Calculated properties

At the HISS level, near-interface V_O for SiO$_2$ on the polar c-plane faces of 4H-SiC (2.6 Å into the amorphous SiO2 from interface 2, the C face, (000-1), of 4H-SiC against SiO2, total charge 0, reaction: Si-Si + H2O → Si-OH + H-Si) (remark: one path at one site in one model; an end point may not be fully relaxed; not checked against measurements) shows a final-state energy on the reaction path, measured from the unreacted neutral site and isolated H$_2$O of -2.43 eV.